- orthorhombic BaPtBiAs [Cmcm]: r²SCAN+rVV10 atomic volume 26.5 Å³ per atom
- tetragonal Ti₂NiPtCu₂Al₂ [P-4m2]: r²SCAN atomic volume 13.6 Å³ per atom